DFT results

* α-cristobalite SiO2(101) with a single-silanol density of 4.9 nm⁻², band of the antisymmetric N-C stretch of CH3 bonded to N (the higher in wavenumber of 2 such; 2 modes per cell) at the reacting site after the step O-H* + HfCp(NMe2)3 → O-Hf(NMe2)3* + CpH, cell covering 1.6 square nanometres: rev-vdW-DF2 (remark: not checked against measurements; the product may have lower forms) infrared intensity (per cell, field normal to the surface) 24 km/mol